monoclinic hafnia (space group P21/c, no. 14), Zr-Y pair (Zr_{Hf}–Y_{Hf}), charge 0, spin 1/2, about C1 symmetry, nucleus: Hf with 7 O at 2.04 to 2.21 Å, 2.14 Å from the atom with the most spin / HSE06 (remark: the isotropic part lacks core polarization) / isotropic ¹⁷⁷Hf hyperfine coupling a -18.0 MHz / axial ¹⁷⁷Hf hyperfine coupling b (A∥ = a + 2b) -0.77 MHz
aluminum nitride (AlN), Ni on the Al site (Ni_{Al}), charge 0, spin 3/2, about C3v symmetry, nucleus: Al with 4 N at 1.88 to 1.90 Å, 3.11 Å from the atom with the most spin, mean of 6 alike / DD-PBE0 on HSE06 geometries (remark: the isotropic part lacks core polarization) / isotropic ²⁷Al hyperfine coupling a 0.71 MHz / axial ²⁷Al hyperfine coupling b (A∥ = a + 2b) 0.59 MHz